Crystal, Symmetry, expt., Functional, Result
CsCl-type CsI, Pm-3m, "shear modulus = 7.28 GPa (CsCl type, 295 K, Hill average of measured single-crystal constants, ultrasonic pulse), Young's modulus = 18 GPa (cubic, polycrystal, 293 K), C11 = 24.46 GPa (CsCl type, single crystal, 298 K, adiabatic), C12 = 6.6 GPa (cubic, single crystal, 298 K), C44 = 6.29 GPa (CsCl type, single crystal, 298 K, adiabatic), Poisson's ratio = 0.258 (CsCl type, 298 K, Hill average of measured single-crystal constants, ultrasonic pulse)", PBE, VRH shear modulus G 7.99 GPa; E_VRH 20.27 GPa; second-order elastic constant C11 27.67 GPa; second-order elastic constant C12 8.02 GPa; second-order elastic constant C44 6.96 GPa; polycrystalline Poisson's ratio ν (Hill average) 0.268
TiSiC2, #156, -, PET-OMAD-S (machine-learned potential), VRH shear modulus G 79.68 GPa; E_VRH 208.4 GPa; second-order elastic constant C11 325.2 GPa; second-order elastic constant C12 109.6 GPa; second-order elastic constant C13 130.4 GPa; second-order elastic constant C33 242.3 GPa
antifluorite Li2Se, -, -, PBEsol, VRH shear modulus G 26.87 GPa; E_VRH 64.30 GPa; second-order elastic constant C11 68.31 GPa; second-order elastic constant C12 18.85 GPa; second-order elastic constant C44 28.39 GPa; largest normal-mode wavenumber at the simulation cell's Brillouin-zone center 461.2 cm^-1
ordered Mg0.5Cd0.5Se, #166, -, PBEsol, VRH shear modulus G 36.44 GPa; E_VRH 92.79 GPa; second-order elastic constant C11 117.9 GPa; second-order elastic constant C12 41.30 GPa; second-order elastic constant C13 45.41 GPa